Simulation summary

## CdNa2Ge2Se6 (Cc), ion: Ag, by: interstitial, directions: 1
a learned potential (on structures that it relaxed and DFT didn't) results
silver interstitial migration energy along the most favorable pathway (machine-learning potential): 0.48 eV

## K2Cs2TeO5 (P42/mnm), ion: Ag, by: interstitial, directions: 1
a learned potential (on structures that it relaxed and DFT didn't) results
silver interstitial migration energy along the most favorable pathway (machine-learning potential): 1.10 eV